Crystal, Symmetry, Case, Theory, Result, expt.
Ag2GaAlO4, "P-6m2, hexagonal", -, vdW-DF-cx, volume 11.5 Å³/atom, -
GaSb, -, -, r2SCAN meta-GGA, mean lattice thermal conductivity at 300 K 36.71 W/(m K); mean lattice thermal conductivity at 300 K with a single isotope of each element 37.66 W/(m K), thermal conductivity = 0.33 W/(cm K) (zincblende)
Au2Cu3, "R-3m, rhombohedral", -, r2SCAN meta-GGA, "density of states within about 0.2 eV of the Fermi level 0.284 states/eV per atom; Drude plasma energy (mean over directions) 6.678 eV; Drude plasma energy (in the basal plane) 6.667 eV; Drude plasma energy (along c) 6.700 eV; resistivity times mean free path, ρλ (mean over directions) 10.72 10⁻¹⁶ Ω m²; resistivity times mean free path, ρλ (in the basal plane) 10.58 10⁻¹⁶ Ω m²", -
MgSO4, Cmcm, at 7.5 GPa, r2SCAN meta-GGA, elastic Debye temperature 711.6 K, -